K2Li4LuScSb4 (space group C2/m); r²SCAN; reciprocal of the direction-averaged inverse hole effective mass: 0.398 m₀
YScAgCu (space group P4mm); mTASK; density of states N(E) averaged over approximately EF ± 0.2 eV: 0.580 states/eV per atom; mean Fermi velocity ⟨vF⟩: 4.793 10⁵ m/s
Ti5Cu3Al2 (space group P3m1), Al(Cu)× defect (site 3 of 3), supercell of 40 atoms; HSE12s; density of states N(E) averaged over approximately EF ± 0.4 eV: 0.566 states/eV per atom
SbSeCl (space group C2/m), freestanding sheet, 1L; r2SCAN+D3(BJ); conduction-band effective mass: 0.27 m₀
Y6AlSb2(10-10) surface (space group P-62m), 14.1 Å thick film; GGA-PBEsol; γ_surf: 0.98 J/m2
ZrNb3N4 (space group P-6m2); GGA-PBEsol; average volume per atom: 10.7 A^3/atom
SrLaIn (space group P63/mmc); GGA-PBEsol; compression modulus: 36 GPa
Ta3N5 (space group Cmcm), Zr substituting for Ta (site 2 of 2), 1 in 18; r²SCAN; a-axis length: 3.883 Å; b: 10.30 Å; c-axis length: 10.31 Å; doped-site bond distance d_avg, averaged over the 6 nearest neighbours: 2.172 Å; volume change per atom: 0.790 %
Hf7TiSn4 (space group C2/m); optB88-vdW (remark: doubtful: it includes the strain energy of another functional's geometry); energy relative to the composition-weighted average of Ti2Sn and Hf2Sn in their P63/mmc forms: 21.29 meV per atom
WMoGeSi3 (space group P4/mmm), neutral Si vacancy (next to 1 Ge, 4 Mo, 4 Si and 1 W), 48-atom cell, from the pure elements; PET-OMAD-S (machine-learned potential); formation energy E_f: 2.30 eV
Ag2Cr2O7 (space group P-1), Mg(Ag) defect (5-fold site), 1 in every 8 substituted; r²SCAN; total spin moment ms of the cell: 1 Bohr magnetons; highest spin moment of any atom: 0.713 Bohr magnetons
HfZrSn (space group P31m), Na(Hf) defect, 1 in every 9 substituted; r2SCAN+D3(BJ)+SOC; density of states N(E) averaged over approximately EF ± 0.4 eV: 0.625 states/eV per atom
Cr2NiB2 (space group P4/mbm), C substituting for B, 1 in 16; HSE; density of states N(E) averaged over approximately EF ± 0.4 eV: 0.468 states/eV per atom
tetragonal YSi2, Nb(Si) defect, 1 in every 20 substituted; r²SCAN; substitutional energy: 0.72 eV
BaInP (space group P4/nmm); HSE; density of states N(E) averaged over approximately EF ± 0.2 eV: 0.176 states/eV per atom
Ni6Zn2N (space group P4/mmm), In(Zn) defect, 1 in every 8 substituted; LDA; density of states N(E) averaged over approximately EF ± 0.4 eV: 0.757 states/eV per atom
SnPtGe (space group F-43m), (110) surface, 4.4 Å film; WC; density of states N(E) averaged over approximately EF ± 0.2 eV: 0.450 states/eV per atom
VNbO4(0 0 1) surface (space group I41/a), 12.6 Å thick film; PBEsol+U (remark: doubtful: it includes the strain energy of another functional's geometry); γ_surf: 0.63 J/m2
BeTlSbCl6 (space group P3), sheet, 1 layer; r2SCAN+rVV10; calculated Eg: 3.33 eV
Mg14NbCu (space group P-6m2), V(Mg)× defect (next to 10 Mg and 2 Nb), 48-atom host supercell, chemical potentials taken from the elemental phases; HSE (remark: doubtful: it includes the strain energy of another functional's geometry); formation energy E_f: 1.60 eV
HfPdGe (space group P63mc), Ge(Pd)× defect, supercell of 36 atoms; r²SCAN; average outward relaxation of the first-neighbor shell around the defect: -0.048 Å; largest displacement magnitude among host-lattice atoms: 0.276 Å
Y3Au4Ga2(1 1 0) surface (space group C2/m), 8.2 Å thick film; HISS+SOC (remark: doubtful: it includes the strain energy of another functional's geometry); γ_surf: 1.48 J/m2
Al4Hf2NbC6 (space group R-3m), Pb(Al) defect (4-fold site), 1 in every 16 substituted; r2SCAN+SOC; density of states N(E) averaged over approximately EF ± 0.4 eV: 0.135 states/eV per atom
TiMoSn(1 1 0) surface (space group I4/mmm), 6.7 Å thick film; HSE (remark: doubtful: it includes the strain energy of another functional's geometry); γ_surf: 1.76 J/m2